Simulation summary

With r²SCAN-L, we obtain for Pt replacing Pd in trigonal Mg$_5$Pd in P31m (1 in 12) a N(E) within ~0.4 eV of E$_F$ of 0.382 states/eV per atom.

Calculations on a neutral V-on-Zr antisite in a sheet of Zr2VSe6 (36-atom cell) with r²SCAN yield a vertical distance between the top and bottom atoms of 3.120 Å, an avg. 1NN radial relaxation around the defect (+ outward, − inward) of -0.129 Å and a maximum host-atom displacement of 0.141 Å.

Calculations on Ge replacing O (3-fold site) in baddeleyite-type O$_2$Ti in P2$_1$/c (12.5% Ge) with HSE yield a calculated maximum gap around the Fermi energy of 1.689 eV and a calculated HOMO-LUMO gap of 0.698 eV. When undoped O2Ti (anatase, I41/amd) is measured, the band gap is 3.2 eV (bulk).

Calculations on monoclinic HgPbSn$_2$Te$_4$ in P2/m with optPBE-vdW (remark: doubtful: it includes the strain energy of another functional's geometry) yield a formation enthalpy of -0.24 eV/atom.

Calculations on the (010) surface of Pb4SnS3Se2 in Cm (8.4 Å film) with BEEF-vdW yield an ionization potential of 4.77 eV.

With GGA-PBEsol, we obtain for orthorhombic BaBr$_3$Rb in Pmmn a formation enthalpy of -2.15 eV/atom.

Calculations on a (001) slab of pyrite-type GeN$_2$ (4.7 Å film) with GGA-PBEsol yield an ionization potential of 5.09 eV.

Calculations on a (001)-oriented slab of Pb$_8$Te (about 10 Å thick, with Sn for the outermost Pb) with GGA-PBEsol yield a N(E) within ~0.2 eV of E$_F$ of 0.523 states/eV per atom.

With r²SCAN, we obtain for a (010)-oriented slab of InTi$_4$ (about 8 Å thick ({001} on the underlying tetragonal axes), with Tl for the outermost In) a N(E) within ~0.2 eV of E$_F$ of 0.842 states/eV per atom, an electron spin polarization in an energy window around E$_F$ of 24.63 % and a largest local magnetic moment (spin contribution) of 1.268 μB.

With r²SCAN, we obtain for orthorhombic AlPt$_5$Zn$_2$ in Pbam a cell parameter a of 5.423 Å, a b lattice parameter of 10.66 Å, a lattice parameter c of 4.015 Å, a ρ of 16.22 g/cc, a nearest-neighbor distance averaged over all atoms of 2.586 Å and a shortest interatomic distance of 2.545 Å.

With AM05, we obtain for B replacing N (site 4 of 8) in trigonal CrMo$_5$N$_8$Ti$_2$ in P3m1 (12.5% B) a N(E) within ~0.4 eV of E$_F$ of 0.455 states/eV per atom, a total magnetic moment per cell of 0.001 μB and a largest local magnetic moment (spin contribution) of 0.001 μB.

With HSE, we obtain for Cl replacing O (site 1 of 2) in orthorhombic Ca$_2$Na$_3$O$_6$Ta in Fddd (1 in 12) an energy of substitution of 4.03 eV.